Computed values

* ordered InP0.5As0.5 (R3m, #160): DFT (PBE) average volume per atom 28.0 Å3/atom
* aluminum gallium arsenide (AlGa2As3) (P3m1, #156): DFT-LDA (remark: doubtful: it includes the strain energy of another functional's geometry) formation energy per atom -0.38 eV atom⁻¹
* tantalum tungsten arsenide (TaWAs4) (Cm, #8), neutral As on the W site, 36-atom cell: DFT-LDA D(E) averaged from about 0.4 eV below to about 0.4 eV above E_F 0.321 states/eV per atom
* potassium iron arsenide (KFe2As2) (I4/mmm, #139), neutral missing K atom, 25-atom cell: DFT-LDA mean outward NN displacement Δr around the defect -0.022 Å, maximum host-atom displacement 0.093 Å
* PtIrGeSi (Pmc21, #26), (010)-oriented surface, 12.2 Å film: MACE-MPA-0 (machine-learned potential) surface energy γ 1.74 J/m2
* sodium ytterbium sulfide (NaYbS2) (R-3m, #166), (11-20)-oriented surface, 3.9 Å film: DFT (PBEsol) (remark: 4f levels left out) calculated lowest direct bandgap 3.086 eV
* In2GaAs2Sb (Imm2), (010) surface, 19.3 Å film: r2SCAN meta-GGA calculated bandgap 0.64 eV
* Pt2Zr2SeS7, sheet: r2SCAN meta-GGA (remark: doubtful: the cell and its end members may not have kept one structure) mixing enthalpy ΔH_mix with respect to Pt4SeS7 and Zr4SeS7 in the same 2D structure 80.70 meV atom⁻¹
* MnP-type NiGe, (100)-oriented surface, 5.4 Å film: PET-OMat-S (machine-learned potential) surface energy γ 1.52 J/m2
* zinc-blende Sn0.5Ge0.5, (110)-oriented surface, 10.8 Å film, hydrogen-capped: DFT (PBEsol) E_surf with the bulk solid and H2 molecules as reference states 0.438 J/m2
* Al5InTeSe3S2, sheet: SevenNet-0 (machine-learned potential) average two-dimensional elastic modulus E_2D 51.40 N/m
* ordered Zr0.5Ti0.5Si2 (F222, #22), Ta substitutional on Zr, 1 in 6: DFT (PBE) substitution energy E_sub 0.04 eV